Computed values

Formula  System  Functional  Remark  Lattice thermal conductivity at 300 K (free paths limited by boundaries to 20 nm) [W/(m K)]  Lattice thermal conductivity at 300 K (free paths limited by boundaries to 100 nm) [W/(m K)]  Lattice thermal conductivity at 300 K (free paths limited by boundaries to 1000 nm) [W/(m K)]
sapphire (Al2O3)  Be_{Al} center, charge state -1, off-center Be, free-carrier scattering neglected, defect concentration 1×10²⁰ cm⁻³, directionally averaged  HSE06 (partly with r2SCAN force constants) + T-matrix and Boltzmann transport  the same calculation in r2SCAN missed its lab check on dopants that give free carriers; the defect's scattering is probably a little low  11.5  18.7  27.5